SrGaN (space group P4/nmm) by r2SCAN meta-GGA -> modulus of rigidity (G) 19 GPa, E-modulus 51 GPa
Sr4Ca11VO16 (space group I4/mmm) by r2SCAN meta-GGA -> incompressibility 112 GPa